Simulation summary

Sc2Zr2O7 (space group C2/m), (110) surface, 15.8 Å film | MACE-MPA-0 (machine-learned potential) (remark: doubtful: the cells may differ in a second way, such as a distortion that only some of them made, so their differences needn't come from the stated change) | γ_surf: 0.57 J m-2
Li2MgIn (space group Fm-3m), (110) surface, 11.7 Å film | rMS-RPBEl (remark: doubtful: it includes the strain energy of another functional's geometry) | γ_surf: 0.67 J m-2
CoCu7 (space group P21/m), (010) surface, 3.7 Å film | HSEsol (remark: doubtful: it includes the strain energy of another functional's geometry) | γ_surf: 1.77 J m-2
CaZnGa3 (100) (space group No. 119), 8.3 Å film | r2SCAN+D4 | γ_surf: 1.08 J m-2
LiRaFeF6 (11-20) (space group No. 149), 10.6 Å film | r2SCAN+rVV10 (remark: doubtful: it includes the strain energy of another functional's geometry) | γ_surf: 0.60 J m-2
rutile-type ruthenium dioxide (100), 8.9 Å film | MACE-MPA-0 (machine-learned potential) | γ_surf: 1.32 J m-2
V3AgS6 (space group R-3), (11-20) surface, 8.2 Å film | vdW-DF-cx (remark: doubtful: it includes the strain energy of another functional's geometry) | γ_surf: 0.55 J m-2
MnPbTeO6 (11-20) (space group No. 149), 7.7 Å film | r2SCAN+rVV10 (remark: not the ground state; doubtful: it includes the strain energy of another functional's geometry) | γ_surf: 1.33 J m-2
TiZnGa (11-20) (space group No. 187), 8.4 Å film | HSE (remark: doubtful: it includes the strain energy of another functional's geometry) | γ_surf: 1.46 J m-2
BaPdGe3 (100) (space group No. 107), 4.5 Å film | MACE-MPA-0 (machine-learned potential) | γ_surf: 0.59 J m-2
MoCo2Ni (space group I-4m2), (100) surface, 5.3 Å film | GGA-PBEsol | γ_surf: 3.21 J m-2
Li3In2 (10-11) (space group No. 166), 3.9 Å film | PET-OMat-S (machine-learned potential) | γ_surf: 0.67 J m-2
Pb5CdS6 (10-10) (space group No. 164), 10.7 Å film | PET-MAD-S 1.6 (machine-learned potential) | γ_surf: 0.43 J m-2
tetragonal YLF (001), 10.7 Å film | SevenNet-l3i5 (machine-learned potential) | γ_surf: 0.63 J m-2
V2RhPt3 (110) (space group No. 25), 8.7 Å film | r²SCAN | γ_surf: 2.22 J m-2
Zr2CrZn (110) (space group No. 123), 11.5 Å film | HSE (remark: doubtful: it includes the strain energy of another functional's geometry) | γ_surf: 0.54 J m-2
Sr3Au4Al2 (010) (space group No. 12), 6.9 Å film | HSE (remark: doubtful: it includes the strain energy of another functional's geometry) | γ_surf: 0.83 J m-2
PtPd2Au (space group R-3m), (11-20) surface, 11.1 Å film | optB88-vdW (remark: doubtful: it includes the strain energy of another functional's geometry) | γ_surf: 1.76 J m-2
AgCuAl (010) (space group No. 11), 11.0 Å film | GGA-PBEsol | γ_surf: 1.09 J m-2
AmOCl (space group P4/nmm), (100) surface, 3.9 Å film | PBEsol+U (remark: doubtful: it includes the strain energy of another functional's geometry) | γ_surf: 0.44 J m-2
lanthanum diselenide (001) (space group No. 14), 12.6 Å film | DFT-LDA (remark: doubtful: it includes the strain energy of another functional's geometry) | γ_surf: 0.88 J m-2
BaNbRhAs2 (100) (space group No. 119), 12.2 Å film | r2SCAN+SOC (remark: doubtful: it includes the strain energy of another functional's geometry) | γ_surf: 1.20 J m-2
β-SrHN (110), 10.4 Å film | SG4 (remark: doubtful: it includes the strain energy of another functional's geometry) | γ_surf: 0.51 J m-2
Ba2Pt (11-20) (space group No. 166), 11.3 Å film | TM (remark: doubtful: it includes the strain energy of another functional's geometry) | γ_surf: 0.59 J m-2